Simulation summary

Crystal & Case & Theory & Remark & Energy (enthalpy) relative to AbA BcB stacking [meV per unit cell] & Interlayer spacing between the facing atomic planes [Å] \\
\hline
two-layer MoSSe stack with atomic planes Se, Mo, S, S, Mo, Se from bottom to top, in AbA AbA stacking & under a vertical pressure of 2 GPa, sites lettered from the bottom, anions in capitals & rev-vdW-DF2 & not checked against measurements; sensitive to the choice of valence shells & 148.28 & 3.390 \\